DFT results

AlAs
functional: DFT (r2SCAN)
lattice thermal conductivity at 300 K, averaged over x, y and z: 101.5 W/mK
orientation-averaged phonon thermal conductivity at 300 K for isotopically pure material: 101.5 W/mK
expt.: thermal conductivity 91 W/(m K) (zincblende, 298 K)

GaAl3InBAs6 (space group Cm, #8)
functional: DFT (LDA)
remark: doubtful: it includes the strain energy of another functional's geometry
enthalpy of formation: -0.21 eV/atom

Ge5STe4 (space group R3m, #160)
functional: hybrid DFT (HSE06)
remark: doubtful: two programs disagree under PBEsol
calculated electronic band gap: 1.00 eV

D022 TaAl3 (space group I4/mmm, #139), biaxial ε_∥ = -1.5%, (100) plane
functional: DFT (r2SCAN)
remark: without LO-TO splitting
maximum zone-center phonon frequency (no LO-TO splitting): 377 1/cm

IrCoSi2 (space group Pmn21)
functional: DFT (r2SCAN)
enthalpy of formation: -0.56 eV/atom

Zr4Hf3TiGe4 (space group I-42m, #121)
functional: PET-MAD-S 1.6 (machine-learned potential)
remark: without LO-TO splitting
maximum zone-center phonon frequency (no LO-TO splitting): 273 1/cm

SrAu2GaSn (space group Imm2, #44)
functional: hybrid DFT (HSE06)
D(E) averaged from about 0.2 eV below to about 0.2 eV above E_F: 0.398 states/eV per atom

SrPbFeTaO6 (space group F-43m)
functional: hybrid DFT (HSE06)
remark: not the ground state
enthalpy of formation: -2.35 eV/atom

InAl3As2P2 (space group P3m1, #156)
functional: DFT (PBEsol)
remark: without LO-TO splitting
maximum zone-center phonon frequency (no LO-TO splitting): 440 1/cm

ZnSiN2 (space group R3m), at 10 GPa
functional: r²SCAN+rVV10
calculated lowest direct band-gap energy E_dir: 1.352 eV

NaBiTi2O6 (space group R3, #146)
functional: hybrid DFT (HSE06)
remark: doubtful: two programs disagree under PBEsol
enthalpy of formation: -2.50 eV/atom

MoP2 (space group C2/m), at 12 GPa
functional: SevenNet-l3i5 (machine-learned potential)
V/N: 13.9 Å³/atom

Ta2AuZn (space group P4/mmm, #123)
functional: DFT (PBEsol)
remark: doubtful
ρ_ph(300 K) in the ab plane: 13.87 uOhm cm
electron mean free path (EMFP) at 300 K: 7.883 nm

Ga3AlP2As2 (space group Cmm2)
functional: DFT (PBEsol)
aggregate shear-wave velocity V_S: 3.268 km/s
elastic Debye temperature θ_D: 388.9 K

ZrOsGa (space group P-62m)
functional: DFT (r2SCAN)
enthalpy of formation: -0.62 eV/atom

Ga2Al2P3As (space group R3m)
functional: mBEEF
calculated electronic band gap: 1.94 eV